Simulation summary

formula  symmetry  system  theory  remark  mean electron effective mass [electron masses]  expt.
C₆H₄Br₂O₂Se  Pc  -  rVV10  doubtful  0.86  -
C₁₈H₁₆N₂S₄  P1̄  -  r2SCAN+D3(BJ)  -  1.04  -
HgPb₅S₃Te₃  P3m1  -  TM  doubtful  0.33  -
C₆H₂Cl₂N₂O  P2₁2₁2₁  constrained to the C₆H₂Br₂N₂O lattice  DFT (LDA)  doubtful: the result may have an error that comes from the set-up or the analysis  5.02  -
IrCaNaH₆  P4₂/mmc  -  TASK  doubtful  0.55  -
CrLiSe₂  R3̄m  -  DFT-PBEsol  -  0.80  -
C₆H₆N₄O₂  P1̄  ε_biax = +3% in the (001) plane  HISS  doubtful  3.86  -
Be₃Cd₂S₅  I4̄m2  -  MS0  -  0.29  -
Ga₂F₃  C2/m  at a pressure of 16 GPa  MS-PBEl  -  0.47  -
Sc₂Si₄O₁₁  P1̄  uniaxial [100] strain of +0.8%  r2SCAN+D3(BJ)  -  1.63  -
Al₂H₂FBr₃  P3m1  -  MVS  -  0.75  -
R-Nb2O5  C2/m  -  DFT-HSE06  -  0.66  Nb2O5 (α): electron mass 4 m_e (oxygen-deficient, n-type, Seebeck effect)